Simulation summary

GGA-PBEsol run on Ru80B20 (amorphous), melt-quenched (remark: a learned potential made the glass) finished: shortest d(B–B) = 1.76 Å, shortest B–Ru nearest-neighbor distance = 2.02 Å, shortest d(Ru–Ru) = 2.40 Å
GGA-PBEsol run on MoSi2 (I4/mmm), randomly placed B atoms on Si sites, 5.8 per 100 lattice sites, or 9% of the Si sites finished: minimum interatomic distance r_min for B-B pairs = 2.00 Å, minimum B–Mo nearest-neighbor distance = 2.35 Å, minimum B–Si nearest-neighbor distance = 2.40 Å, minimum interatomic distance r_min for Mo-Mo pairs = 3.02 Å, minimum Mo–Si nearest-neighbor distance = 2.47 Å, minimum interatomic distance r_min for Si-Si pairs = 2.52 Å
GGA-PBEsol run on Ti (P63/mmc), randomly placed interstitial B atoms, 3.1 per 100 lattice sites finished: minimum interatomic distance r_min for B-B pairs = 3.32 Å, minimum B–Ti nearest-neighbor distance = 2.11 Å, minimum interatomic distance r_min for Ti-Ti pairs = 2.62 Å